Q: What does r2SCAN give for Cs₂Al₂Si₃O₁₀ [Fdd2, #43]?
A: The formation energy is -3.04 eV per atom.

Task: estimate the r2SCAN+rVV10 result for Tl₃Sc₂InSe₆ [C2/m, #12].
Answer: formation energy -1.17 eV per atom

Q: What does r2SCAN+rVV10 give for RbPH₂Cl₈ [P1̄, #2]?
A: The formation energy is -1.00 eV per atom.

Q: What does r2SCAN give for Ba₄Zn₂Ga₃ [C2/m, #12]?
A: The formation energy is -0.32 eV per atom.

Task: estimate the r2SCAN result for Ga₆Al₇ [C2/m, #12].
Answer: formation energy 0.14 eV per atom

Q: What does r2SCAN+rVV10 give for K₂ZrS₃ [Cmcm, #63]?
A: The formation energy is -1.72 eV per atom.

Q: What does r2SCAN give for Pd₄As [P4̄2₁c, #114]?
A: The formation energy is -0.30 eV per atom.

Task: estimate the r2SCAN+U result for Mg14NiFeO16 [Pmmm].
Answer: formation energy -2.83 eV per atom

Task: estimate the r2SCAN result for La₄MgAg [P4/mmm, #123].
Answer: formation energy -0.13 eV per atom

Task: estimate the r2SCAN result for Sc2Fe [C2/m].
Answer: formation energy 0.04 eV per atom

Task: estimate the r2SCAN result for K₃Ca₂NpO₆ [C2/m, #12].
Answer: formation energy -2.74 eV per atom

Task: estimate the r2SCAN result for EuIr₄In₂Ge₄ [I4̄2m, #121].
Answer: formation energy -0.56 eV per atom

Q: What does r2SCAN give for filled skutterudite ThPt₄Ge₁₂?
A: The formation energy is -0.39 eV per atom.

Q: What does r2SCAN give for TiRhSi [Pnma]?
A: The formation energy is -1.03 eV per atom.

Q: What does r2SCAN give for CrMn₂Pt [P4/mmm, #123]?
A: The formation energy is -0.47 eV per atom.

Task: estimate the r2SCAN result for Fr(O2)4 [Immm].
Answer: formation energy -0.34 eV per atom

Q: What does r2SCAN give for CaScIn [Pnma, #62]?
A: The formation energy is -0.42 eV per atom.

Task: estimate the r2SCAN result for LiOsO₃ [R3̄c, #167].
Answer: formation energy -1.51 eV per atom

Q: What does r2SCAN give for Ca2OsIO6 [C2/m]?
A: The formation energy is -1.88 eV per atom.

Task: estimate the r2SCAN result for YPdAuZn [R3m, #160].
Answer: formation energy -0.73 eV per atom

Q: What does r2SCAN give for EuIn [P4/mmm, #123]?
A: The formation energy is -0.59 eV per atom.

Task: estimate the r2SCAN result for ZrTa₂C [Cmmm, #65].
Answer: formation energy -0.48 eV per atom

Q: What does r2SCAN give for V₃ZnN [Cmcm, #63]?
A: The formation energy is -0.65 eV per atom.

Q: What does r2SCAN give for CsTlSeO₃ [P3̄m1, #164]?
A: The formation energy is -1.25 eV per atom.